First-principles data

Ag3BaGe (No. 107) was studied in r2SCAN, where its hyperbolic bandwidth equals 0.00 eV and its mean imaginary dielectric constant ε₂ due to interband transitions at wavelengths of 800 to 2500 nm equals 25. Within r2SCAN, SnZn3Pt4Ba2 (No. 115) is found to have a hyperbolic bandwidth of 0.00 eV and a mean imaginary dielectric constant ε₂ due to interband transitions at wavelengths of 800 to 2500 nm of 29. Within r2SCAN, Sn6CaSr2 (No. 12) is found to have a hyperbolic bandwidth of 0.00 eV and a mean imaginary dielectric constant ε₂ due to interband transitions at wavelengths of 800 to 2500 nm of 33. IrMgSc2 (No. 123) was studied in r2SCAN, where its hyperbolic bandwidth equals 0.00 eV and its mean imaginary dielectric constant ε₂ due to interband transitions at wavelengths of 800 to 2500 nm equals 35. Y4CoAu3 (P4/mmm) was studied in r2SCAN, where its hyperbolic bandwidth equals 0.00 eV and its mean imaginary dielectric constant ε₂ due to interband transitions at wavelengths of 800 to 2500 nm equals 27. In6YSr5 (No. 71) was studied in r2SCAN, where its hyperbolic bandwidth equals 0.00 eV and its mean imaginary dielectric constant ε₂ due to interband transitions at wavelengths of 800 to 2500 nm equals 33. Within r2SCAN, D019 InTi3 (No. 194) is found to have a hyperbolic bandwidth of 0.00 eV and a mean imaginary dielectric constant ε₂ due to interband transitions at wavelengths of 800 to 2500 nm of 47. ZnCo9V2 (No. 123) was studied in r2SCAN, where its hyperbolic bandwidth equals 0.00 eV and its mean imaginary dielectric constant ε₂ due to interband transitions at wavelengths of 800 to 2500 nm equals 54. Mg3Ni2In7 (Cmmm) was studied in r2SCAN, where its hyperbolic bandwidth equals 0.00 eV and its mean imaginary dielectric constant ε₂ due to interband transitions at wavelengths of 800 to 2500 nm equals 58. Within r2SCAN, AgAuGa (P-6m2) is found to have a hyperbolic bandwidth of 0.00 eV and a mean imaginary dielectric constant ε₂ due to interband transitions at wavelengths of 800 to 2500 nm of 40. Ga4Sr5 (No. 12) was studied in r2SCAN, where its hyperbolic bandwidth equals 0.00 eV and its mean imaginary dielectric constant ε₂ due to interband transitions at wavelengths of 800 to 2500 nm equals 22. Ca2Co2Rh3B4 (Fmmm) was studied in r2SCAN, where its hyperbolic bandwidth equals 0.00 eV and its mean imaginary dielectric constant ε₂ due to interband transitions at wavelengths of 800 to 2500 nm equals 27.